crystal & symmetry & system & functional & remark & result \\
\hline
RuPS & P21/c & electrons & HSE06 with spin–orbit coupling & - & thermopower at 600 K for a doping level of 1e+18 cm⁻³ -684 μV K⁻¹; thermopower at 600 K for a doping level of 1e+19 cm⁻³ -487 μV K⁻¹; thermopower at 600 K for a doping level of 1e+20 cm⁻³ -294 μV K⁻¹; thermopower at 600 K for a doping level of 1e+21 cm⁻³ -131 μV K⁻¹ \\
Ba2MgP2 & Cmc21 & holes & HSE06 with spin–orbit coupling & - & thermopower at 600 K for a doping level of 1e+18 cm⁻³ 598 μV K⁻¹; thermopower at 600 K for a doping level of 1e+19 cm⁻³ 402 μV K⁻¹; thermopower at 600 K for a doping level of 1e+20 cm⁻³ 224 μV K⁻¹; thermopower at 600 K for a doping level of 1e+21 cm⁻³ 101 μV K⁻¹ \\
Al2S3 & I41/amd & electrons & HSE06 with spin–orbit coupling & - & thermopower at 600 K for a doping level of 1e+18 cm⁻³ -520 μV K⁻¹; thermopower at 600 K for a doping level of 1e+19 cm⁻³ -328 μV K⁻¹; thermopower at 600 K for a doping level of 1e+20 cm⁻³ -164 μV K⁻¹; thermopower at 600 K for a doping level of 1e+21 cm⁻³ -48 μV K⁻¹ \\
DySI & Pmmn, orthorhombic & n-type conduction & DFT-HSE06 & - & thermopower at 600 K for a doping level of 1e+18 cm⁻³ -746 μV K⁻¹; thermopower at 600 K for a doping level of 1e+19 cm⁻³ -548 μV K⁻¹; thermopower at 600 K for a doping level of 1e+20 cm⁻³ -353 μV K⁻¹; thermopower at 600 K for a doping level of 1e+21 cm⁻³ -169 μV K⁻¹ \\
SrMg$_3$Si$_2$ & C2/m, monoclinic & free holes & HSE06 with spin–orbit coupling & - & thermopower at 600 K for a doping level of 1e+18 cm⁻³ 25 μV K⁻¹; thermopower at 600 K for a doping level of 1e+19 cm⁻³ 25 μV K⁻¹; thermopower at 600 K for a doping level of 1e+20 cm⁻³ 24 μV K⁻¹; thermopower at 600 K for a doping level of 1e+21 cm⁻³ 13 μV K⁻¹ \\
Ba$_3$AsN & P6$_3$/mmc, hexagonal & free holes & r2SCAN with spin–orbit coupling & The undoped crystal's own electrons and holes change the coefficient by 10 μV/K or more up to 10¹⁸ per cm³ at 900 K, and the second set's often at heavier doping and lower temperature too. Those values hang on the gap, and on giving electrons and holes the same relaxation time. r2SCAN usually makes a gap too narrow. HSE06 gives these bands a gap of 1.40 eV & thermopower at 600 K for a doping level of 1e+18 cm⁻³ 478 μV K⁻¹; thermopower at 600 K for a doping level of 1e+19 cm⁻³ 287 μV K⁻¹; thermopower at 600 K for a doping level of 1e+20 cm⁻³ 142 μV K⁻¹; thermopower at 600 K for a doping level of 1e+21 cm⁻³ 100 μV K⁻¹ \\
Ge$_2$SeS$_3$ & Cm, monoclinic & n-type conduction & r2SCAN with spin–orbit coupling & - & thermopower at 600 K for a doping level of 1e+18 cm⁻³ -520 μV K⁻¹; thermopower at 600 K for a doping level of 1e+19 cm⁻³ -324 μV K⁻¹; thermopower at 600 K for a doping level of 1e+20 cm⁻³ -146 μV K⁻¹; thermopower at 600 K for a doping level of 1e+21 cm⁻³ -62 μV K⁻¹ \\
LaPdScSe$_3$ & P2$_1$/m, monoclinic & free holes & r2SCAN with spin–orbit coupling & The undoped crystal's own electrons and holes change the coefficient by 10 μV/K or more up to 10²⁰ per cm³ at 300 K, up to 10²⁰ at 600 K and up to 10²⁰ at 900 K, and the second set's often at heavier doping and lower temperature too. Those values, of which some even have their sign reversed, hang on the overlap, and on giving electrons and holes the same relaxation time. r2SCAN can close a real gap. HSE06 gives these bands a gap of 0.21 eV & thermopower at 600 K for a doping level of 1e+18 cm⁻³ -32 μV K⁻¹; thermopower at 600 K for a doping level of 1e+19 cm⁻³ -25 μV K⁻¹; thermopower at 600 K for a doping level of 1e+20 cm⁻³ 41 μV K⁻¹; thermopower at 600 K for a doping level of 1e+21 cm⁻³ 27 μV K⁻¹ \\
Se2S & C2 & electrons & HSE06 with spin–orbit coupling & - & thermopower at 600 K for a doping level of 1e+18 cm⁻³ -616 μV K⁻¹; thermopower at 600 K for a doping level of 1e+19 cm⁻³ -419 μV K⁻¹; thermopower at 600 K for a doping level of 1e+20 cm⁻³ -235 μV K⁻¹; thermopower at 600 K for a doping level of 1e+21 cm⁻³ -114 μV K⁻¹ \\
Y4N2Te2Se & C2/m & electrons & HSE06 with spin–orbit coupling & - & thermopower at 600 K for a doping level of 1e+18 cm⁻³ -632 μV K⁻¹; thermopower at 600 K for a doping level of 1e+19 cm⁻³ -434 μV K⁻¹; thermopower at 600 K for a doping level of 1e+20 cm⁻³ -241 μV K⁻¹; thermopower at 600 K for a doping level of 1e+21 cm⁻³ -55 μV K⁻¹ \\
PtS$_2$ & R-3m, rhombohedral & n-type conduction & HSE06 with spin–orbit coupling & - & thermopower at 600 K for a doping level of 1e+18 cm⁻³ -695 μV K⁻¹; thermopower at 600 K for a doping level of 1e+19 cm⁻³ -497 μV K⁻¹; thermopower at 600 K for a doping level of 1e+20 cm⁻³ -303 μV K⁻¹; thermopower at 600 K for a doping level of 1e+21 cm⁻³ -133 μV K⁻¹ \\
tetragonal BaTiO$_3$ & P4mm, tetragonal & n-type conduction & HSE06 with spin–orbit coupling & - & thermopower at 600 K for a doping level of 1e+18 cm⁻³ -615 μV K⁻¹; thermopower at 600 K for a doping level of 1e+19 cm⁻³ -417 μV K⁻¹; thermopower at 600 K for a doping level of 1e+20 cm⁻³ -226 μV K⁻¹; thermopower at 600 K for a doping level of 1e+21 cm⁻³ -65 μV K⁻¹ \\
Ca$_2$BN$_2$F & Pnma, orthorhombic & n-type conduction & HSE06 with spin–orbit coupling & - & thermopower at 600 K for a doping level of 1e+18 cm⁻³ -540 μV K⁻¹; thermopower at 600 K for a doping level of 1e+19 cm⁻³ -347 μV K⁻¹; thermopower at 600 K for a doping level of 1e+20 cm⁻³ -190 μV K⁻¹; thermopower at 600 K for a doping level of 1e+21 cm⁻³ -85 μV K⁻¹ \\
K$_2$PdCl$_4$ & P4/mmm, tetragonal & n-type conduction & r2SCAN with spin–orbit coupling & - & thermopower at 600 K for a doping level of 1e+18 cm⁻³ -655 μV K⁻¹; thermopower at 600 K for a doping level of 1e+19 cm⁻³ -458 μV K⁻¹; thermopower at 600 K for a doping level of 1e+20 cm⁻³ -264 μV K⁻¹; thermopower at 600 K for a doping level of 1e+21 cm⁻³ -94 μV K⁻¹ \\
CaSbAsO$_6$ & P-31c, trigonal & n-type conduction & r2SCAN with spin–orbit coupling & - & thermopower at 600 K for a doping level of 1e+18 cm⁻³ -480 μV K⁻¹; thermopower at 600 K for a doping level of 1e+19 cm⁻³ -286 μV K⁻¹; thermopower at 600 K for a doping level of 1e+20 cm⁻³ -117 μV K⁻¹ \\
kesterite-type Cu$_2$ZnSiSe$_4$ & - & free holes & HSE06 with spin–orbit coupling & - & thermopower at 600 K for a doping level of 1e+18 cm⁻³ 649 μV K⁻¹; thermopower at 600 K for a doping level of 1e+19 cm⁻³ 452 μV K⁻¹; thermopower at 600 K for a doping level of 1e+20 cm⁻³ 264 μV K⁻¹; thermopower at 600 K for a doping level of 1e+21 cm⁻³ 116 μV K⁻¹ \\